Zn7S4Se3 (Cm), Cd substituting for Zn (site 4 of 7), 1 in 14 by HSE06 hybrid DFT -> substitution energy 0.5 eV
Sc12TiAl3 (#123), La substituting for Sc (La(Sc)) (site 1 of 5), 1 in 24 by DFT (PBEsol) -> substitution energy 0.3 eV
Cd3Zn4O7 (#8), Fe substituting for Zn (Fe(Zn)) (site 1 of 4), 1 in 12 by r2SCAN meta-GGA -> substitution energy 0.5 eV
Ti5RhPd4 (#123), W substituting for Ti (W(Ti)) (site 3 of 3), 1 in 20 by r²SCAN+SOC (remark: doubtful: it includes the strain energy of another functional's geometry) -> substitution energy 1.5 eV
Hf3Zn3N (Fd-3m), Pb substituting for Hf, 1 in 12 by DFT (PBEsol) -> substitution energy 3.3 eV
H4CdCN2OCl2 (#2), Te substituting for Cl (Te(Cl)) (2-fold site), 1 in 8 by N12 (remark: doubtful: it includes the strain energy of another functional's geometry) -> substitution energy 2.9 eV
KBaSb (#216), Te substituting for Sb (Te(Sb)), 1 in 8 by DFT (PBEsol) (remark: doubtful) -> substitution energy -0.7 eV
YAl6 (#125), Zr substituting for Y (Zr(Y)), 1 in 4 by r2SCAN meta-GGA -> substitution energy 0.8 eV
BaCa3Pd8 (#156), La substituting for Ca (La(Ca)) (next to 4 Ca and 12 Pd), 1 in 9 by r2SCAN meta-GGA -> substitution energy -0.4 eV
Pd2CuAl4 (#123), Cd substituting for Al (Cd(Al)), 1 in 16 by PET-OMAD-S (machine-learned potential) -> substitution energy 0.8 eV
W3MoS7Se (#6), Cl substituting for S (Cl(S)) (site 6 of 7), 1 in 28 by r²SCAN+SOC (remark: doubtful: it includes the strain energy of another functional's geometry) -> substitution energy 1.6 eV
beta-nickel monoaluminide, Ag substituting for Ni (Ag(Ni)), 1 in 16 by r2SCAN meta-GGA -> substitution energy 1.8 eV
RuAl2 (I4/mmm), Hg substituting for Al, 1 in 18 by HSE06 hybrid DFT (remark: doubtful: it includes the strain energy of another functional's geometry) -> substitution energy 2.7 eV
Zn2PN3 (#36), As substituting for N (As(N)) (next to 1 P), 1 in 18 by HSE06 hybrid DFT -> substitution energy 3.4 eV
Pt5S2Se6Te2 (#1), Bi substituting for Te (Bi(Te)) (site 1 of 2), 1 in 4 by rVV10 -> substitution energy 0.1 eV
Nb5W2Mo5 (#12), Ta substituting for Nb (Ta(Nb)) (next to 6 Mo, 6 Nb and 2 W), 1 in 15 by rev-vdW-DF2 (remark: doubtful: it includes the strain energy of another functional's geometry) -> substitution energy -0.1 eV
Sr3ScTa2O9 (#164), K substituting for Sr (K(Sr)) (site 2 of 2), 1 in 6 by N12 (remark: doubtful: it includes the strain energy of another functional's geometry) -> substitution energy 0.6 eV
LaAu5 (#191), Sc substituting for La (Sc(La)), 1 in 6 by DFT (PBEsol) -> substitution energy 1.2 eV
Cd4Hg3Te7 (#5), Se substituting for Te (Se(Te)) (site 5 of 7), 1 in 14 by DFT (PBEsol) -> substitution energy -0.3 eV
SrCaZnAs2 (Cmc21), Sb substituting for As (6-fold site), 1 in 12 by PET-MAD-S 1.6 (machine-learned potential) -> substitution energy 0.5 eV
ScAlN2 (#6), Si substituting for N (Si(N)) (site 3 of 6), 1 in 12 by DFT (PBEsol) -> substitution energy 7.7 eV
fluorite-type PtSn2 (#225), Au substituting for Sn (Au(Sn)), 1 in 16 by PET-OMat-S (machine-learned potential) -> substitution energy 0.1 eV
Sr2HFCl2 (#115), Br substituting for Cl (Br(Cl)), 1 in 16 by r²SCAN+SOC -> substitution energy 0.5 eV
CdHgSeTe (#156), P substituting for Se (P(Se)) (site 1 of 3), 1 in 9 by MS-B86bl (remark: doubtful: it includes the strain energy of another functional's geometry) -> substitution energy 1.4 eV